Computed values

[DFT (r2SCAN)] monoclinic HfO2 in P21/c, Ba on Hf's site next to interstitial Cu, in its lowest form at each charge (remark: not checked against measurements): lowest of the three principal elastic dipole components, charge -3, Fermi level pinned to the VBM (positive = lattice dilation) = 28.0 eV, intermediate principal value of the force dipole tensor (elastic dipole, positive for dilation of the crystal) in the -3 charge state, EF at the valence band top = 36.6 eV, highest elastic dipole principal value for the defect with charge -3, Fermi level at the top of the valence band (expansion positive) = 57.4 eV